First-principles data

Crystal  Symmetry  System  Method  Result  measured
MnNbB2  Pnma, no. 62  -  r2SCAN  bulk modulus 254 GPa  -
HfPdO2  R-3m, no. 166  -  r2SCAN  formation energy -2.28 eV/atom  -
Cu2AgAsS4  Pmn21, no. 31  -  r2SCAN+rVV10  density 4.74 g/cm³; energy above competing phases 27 meV/atom; cohesive energy 3.59 eV/atom  -
AgLiGeO2  P1, no. 1  -  r2SCAN  net magnetic moment 0.00 μB/atom  -
Mg3B6C8  P63, no. 173  -  r2SCAN  net magnetic moment 0.00 μB/atom  -
CrIn2O3  P-3, no. 147  -  r2SCAN+U  volume 14.0 Å³/atom  -
Tl10Sb9Te20  I4/m, no. 87  -  r2SCAN+rVV10  formation energy -0.20 eV/atom  -
KClO3  P-6, no. 174  -  DD-RSH-CAM  calculated excess of the least direct gap over the band gap by DD-RSH-CAM 0.04 eV  -
Ag2BaSe2  I41/amd, no. 141  -  r2SCAN  net magnetic moment 0.00 μB/atom  -
In2FeSi  P4/nmm, no. 129  -  r2SCAN  formation energy -0.06 eV/atom  -
tetragonal InTe(310) surface  I4/mcm, no. 140  -  r2SCAN+rVV10  surface energy 0.35 J/m2  -
Fe4ThAcGe4  C2/m, no. 12  -  r2SCAN  formation energy -0.40 eV/atom  -
AlNiBa2N3  P-1, no. 2  -  r2SCAN  density 5.01 g/cm³; energy above competing phases 69 meV/atom; cohesive energy 4.66 eV/atom  -
BiSb  C2/m  start: HSE06  G0W0 from HSE06 with spin-orbit coupling  margin of the class by G0W0 0.54 eV; inversion energy by G0W0 (negative if inverted) -0.54 eV; lasting inversion energy by G0W0 -0.54 eV  -
MoSnO5  C2/m, no. 12  -  r2SCAN+rVV10  net magnetic moment 0.00 μB/atom  -
YSAG (Al3Sc2Y3O12)  -  -  G0W0 with spin-orbit coupling  calculated band gap 7.05 eV  band gap = 6.0 eV (garnet, 298 K)